Calculated properties

PBEsol on HSE06 geometries predicts that a nearest-neighbor N_O–Ge_Si pair in alpha-quartz SiO2 (P3221, No. 154) (Q = +1, S = 1, ~C1) (remark: such values missed their lab check; not corrected for spin contamination) has a DSS of 39971 MHz and a magnitude of the zero-field splitting parameter E (spin-spin contribution only) of 239 MHz. HSE06 gives a nearest-neighbor Vac_Si–C_Si pair in 4H-SiC (P63mc, No. 186) (4H crystal, complex on hexagonal (h) and cubic (k) silicon sites, Q = -1, electron spin 3/2, roughly Cs geometry) (remark: such values missed their lab check; not corrected for spin contamination; values under 150 MHz may be the supercell's; D's sign means little) a DSS of 378 MHz and a magnitude of the zero-field splitting parameter E (spin-spin contribution only) of 123 MHz. PBEsol on HSE06 geometries gives the Vac_B defect in h-BN (P63/mmc, No. 194) (expt. lattice, Q = -1, spin state S = 1, point symmetry ≈ D3h (-6m2)) (remark: such values missed their lab check; not corrected for spin contamination) a DSS of 3038 MHz and a magnitude of the zero-field splitting parameter E (spin-spin contribution only) of 0.00 MHz. DD-PBE0 on HSE06 geometries predicts that a nearest-neighbor Li_i–Vac_Si pair in Si-I (+1 charge state, spin-1, near-Cs symmetry) (remark: such values missed their lab check; not corrected for spin contamination; values under 150 MHz may be the supercell's) has a DSS of 1035 MHz and a magnitude of the zero-field splitting parameter E (spin-spin contribution only) of 29 MHz. PBEsol on HSE06 geometries gives Mg on C's site in C (Fd-3m) (charge 0, spin 1, about C3v symmetry) (remark: such values missed their lab check; not a gapped ground state in this method; not corrected for spin contamination) a DSS of 1003 MHz and a magnitude of the zero-field splitting parameter E (spin-spin contribution only) of 0.00 MHz.